Simulation summary

Compound & Space group & Functional & Remark & Bulk modulus [GPa] \\
\hline
CrMnIrNi & Pmmm, #47 & PET-OMat-S (machine-learned potential) & not the ground state & 90 \\